Computed values

At the r2SCAN level, substitutional Er on the Al site in YAG (Y3Al5O12) (No. 230) (on the 16a site with 6 O neighbours at a mean 1.92 Å) shows a Bader charge of the Er atom (defect charge 0) of 2.16 e.

According to r2SCAN, substitutional Er on the Al site in Al7BN8 (No. 8) (an ordered alloy, on the 4b site with 4 N neighbours at a mean 1.90 Å) (remark: this charge state isn't settled) has a Bader charge of the Er atom (defect charge +3) of 1.97 e and a Bader charge of the Er atom (defect charge -2) of 1.69 e.